DFT results

CGeMn₂SiY₂ (space group Cm) by r2SCAN -> shortest Mn–C bond length 1.89 Å, shortest Mn–Si bond length 2.42 Å, shortest Mn–Ge bond length 2.48 Å, shortest Y–C bond length 2.56 Å
La10US16 (space group P-4) by r2SCAN -> shortest La–S bond length 2.88 Å, shortest U–S bond length 2.88 Å